First-principles data

| compound | symmetry | case | method | remark | result |
|---|---|---|---|---|---|
| W8NbMo | P-1 | - | r2SCAN | - | longest distance from Nb to its first shell of neighbours 2.763 Å |
| Sc2Ru2Al | Immm | - | HSE06 | without LO-TO splitting | highest zone-center phonon 362 cm-1 |
| sodium trisulfide (Na2S3) | Fdd2 | - | HSE06 | - | calculated band gap 2.95 eV |
| Ag2GeSTe2 | P3m1 | - | r²SCAN+SOC | - | formation energy -0.03 eV/atom |
| Na3Sc2AlSb3H3 | R3 | - | PET-MAD-S 1.6+D3(BJ) (machine-learned potential) | without LO-TO splitting | highest zone-center phonon 1566 cm-1 |
| GeSi3 | P-6m2 | biaxially strained by -1% in the (0001) plane | r²SCAN-L | - | energy relative to the unstrained cell 2.885 meV/atom; mean in-plane stress, positive in tension -2.325 GPa |
| Ga3AlP4 | Cm | - | MACE-MPA-0 (machine-learned potential) | - | lowest optical phonon at the zone centre (negative if imaginary) 77.99 cm⁻¹ |
| Ga5PAs3Sb | Imm2 | - | AK13 | - | calculated band gap 1.15 eV |